Computed values

formula & space group & case & theory & remark & E$_{surf}$ [J m⁻²] \\
\hline
AuNi$_3$Sb$_8$ & R-3, #148 & (0001) slab, 7.3-Å-thick slab & r2SCAN+rVV10 & - & 1.30 \\
NiPtBa$_2$ & R3m, #160 & (11-20) slab, 6.5-Å-thick slab & r2SCAN & doubtful: it includes the strain energy of another functional's geometry & 0.63 \\
marcasite-type OsTe$_2$ & - & (010) slab, 12.8-Å-thick slab & HSE06 & doubtful: it includes the strain energy of another functional's geometry & 1.24 \\
AlLuSi & Cmcm, #63 & (100) slab, 7.9-Å-thick slab & MACE-MPA-0 (machine-learned potential) & - & 1.21 \\